Pr2Co14Al3 [R-3m] / DFT-r2SCAN / V/N: 14 Å^3/atom
InMg5 [Cm] / DFT-r2SCAN / V/N: 23 Å^3/atom
Mo2Rh5Pt2 [C2/m] / DFT-r2SCAN / V/N: 14 Å^3/atom
SnAgRbCl6 [P-31c] / r2SCAN+rVV10 / V/N: 31 Å^3/atom
BiBa4Te2Cl [I4/mmm] / r2SCAN+rVV10 / V/N: 42 Å^3/atom
CaCu3MnRu3O12 [R-3] / r2SCAN+U / V/N: 10 Å^3/atom
SrYAuTe3 [Cmcm] / r2SCAN+rVV10 / V/N: 30 Å^3/atom
Mn3V2Ti3 [Immm] / DFT-r2SCAN / V/N: 14 Å^3/atom
Cu3NiCa2 [P6_3/mmc] / DFT-r2SCAN / V/N: 17 Å^3/atom
PtPd3Hf2 [P4mm] / DFT-r2SCAN / V/N: 17 Å^3/atom
InPtZr2 [P4/mmm] / DFT-r2SCAN / V/N: 20 Å^3/atom
SrNi9Zn4 [I4/mcm] / DFT-r2SCAN / V/N: 13 Å^3/atom
NbCoLaCaO6 [Pc] / r2SCAN+U / V/N: 12 Å^3/atom
NbTiAlO6 [P4_2nm] / DFT-r2SCAN / V/N: 10 Å^3/atom
C18H14N2O [C2/c] / r2SCAN+rVV10 / V/N: 9 Å^3/atom
Bi2PtS [R-3m] / DFT-r2SCAN / V/N: 24 Å^3/atom
ZnCaAs [C2/m] / DFT-r2SCAN / V/N: 23 Å^3/atom
MnCuF6 [R-3] / r2SCAN+U / V/N: 12 Å^3/atom
Y5S4 [R-3m] / DFT-r2SCAN / V/N: 23 Å^3/atom
Cu6La2CaBa3O14 [Cmm2] / DFT-r2SCAN / V/N: 13 Å^3/atom
Tl3Pr5 [I4/mcm] / DFT-r2SCAN / V/N: 32 Å^3/atom
NiGaCr4Se8 [F-43m] / DFT-r2SCAN / V/N: 20 Å^3/atom
HfTiRuRh [F-43m] / DFT-r2SCAN / V/N: 16 Å^3/atom
HfVB4 [Immm] / DFT-r2SCAN / V/N: 9 Å^3/atom
PdMgCeGe2 [I-4m2] / DFT-r2SCAN / V/N: 20 Å^3/atom
In2PdCa [Cmcm] / DFT-r2SCAN / V/N: 23 Å^3/atom
Ni2Zn [C2/m] / DFT-r2SCAN / V/N: 11 Å^3/atom
C20H6F12O12S4 [P-1] / r2SCAN+rVV10 / V/N: 11 Å^3/atom
Zn5Pt2Y4 [P2/m] / DFT-r2SCAN / V/N: 21 Å^3/atom
Nb4Mn5Al [P4/mmm] / DFT-r2SCAN / V/N: 15 Å^3/atom
Na2CaCoCl6 [R3] / r2SCAN+U / V/N: 24 Å^3/atom
Sn3NpLi2Se6 [C2/m] / r2SCAN+rVV10 / V/N: 25 Å^3/atom